Q: What does PBEsol give for a (110)-oriented tetragonal BiHfZn surface (space group #123) (6.8 Å slab)?
A: The avg. NN distance rNN is 2.758 Å, the film thickness measured between the outermost atomic centers is 6.569 Å and the smallest interatomic separation is 2.585 Å.

Q: What does PBEsol give for a (11-20)-oriented trigonal InN2Sc surface (space group #156) (3.5 Å slab)?
A: The surface energy σ is 1.41 J m⁻².